First-principles data

strontium magnesium rhodium oxide (Sr2MgRhO6) (#87)
functional: HSE06
average volume per atom: 12.1 Å^3/atom

aluminum titanium tantalum nitride (AlTiTaN4) (#51)
functional: r²SCAN
crystallographic density D_x: 6.80 g cm⁻³
energy relative to the most stable decomposition products: 101 meV per atom
cohesive energy: 6.47 eV per atom
D(E_F): 0.08 per eV per atom

alpha-zinc orthophosphate
functional: the RPA on two polymorphs
change in the energy above the starting phase on going from DFT to RPA: 0.0 meV per atom
RPA relative energy (starting structure as zero): 0.0 meV per atom

intermetallic ZrNb2MnFe4 (#160), (21-31) surface plane
functional: r²SCAN
specific surface energy: 2.52 J/m2

RhOCl (#216)
functional: r²SCAN
average volume per atom: 17.2 Å^3/atom

silver zinc indium sulfide (AgZn2InS4) (#156)
functional: r²SCAN+rVV10
formation enthalpy: -0.74 eV per atom

yttrium manganese oxide (YMn3O5) (#156)
functional: r²SCAN
modulus of elasticity in shear: 45 GPa
Young's modulus (Y): 122 GPa

LiMgGaAlPbBi (#123)
functional: r²SCAN
crystallographic density D_x: 6.40 g cm⁻³
energy relative to the most stable decomposition products: 158 meV per atom
cohesive energy: 2.58 eV per atom
D(E_F): 0.36 per eV per atom

intermetallic Ni4Pd13Sn3 (#123), double counting: fixed, bands: r2scan, kelvin: 600
functional: r²SCAN+DMFT at 600 K with a fixed double counting, paramagnetic
DMFT spectral gap in the paramagnetic state: 0.0 eV
largest long-time local moment (z component, paramagnetic DMFT): 0.65 Bohr magnetons

RbLi(NO3)2 (#19), (011) surface plane
functional: r²SCAN
specific surface energy: 0.21 J/m2

chalcopyrite InAlAs2 (I-42d)
functional: r²SCAN
average volume per atom: 25.4 Å^3/atom

scandium iron silicide (ScFeSi) (#62), double counting: fixed, bands: pbesol, kelvin: 600
functional: PBEsol+DMFT at 600 K with a fixed double counting
spectral weight on magnetic ions normalised to the total at the poorer edge of the DMFT energy gap, assigned 0 if there is no gap or a broad band sets it: 0.00 %